{"compound": "(001)-oriented TiBaO3 surface", "space_group": "C2/m", "system": "6.0 Å thick layer", "method": "r2SCAN+D3(BJ)-ATM", "E_surf [J/m^2]": 0.94}
{"compound": "SnGe3S2Se2", "space_group": "R3m", "method": "PET-OMat-S (machine-learned potential)", "lowest zone-centre optic mode frequency (negative when imaginary) [cm⁻¹]": 41.74}
{"compound": "BaLiP", "space_group": "P-6m2", "method": "r²SCAN", "lattice parameter along the a axis [Å]": 4.417, "length of lattice vector c [Å]": 4.515}
{"compound": "HfCaK2Se4", "space_group": "P2/m", "system": "Rb at the K position (site 2 of 2), substituted fraction x = 1/8", "method": "GGA-PBEsol", "substitution energy E_sub [eV]": 0.21}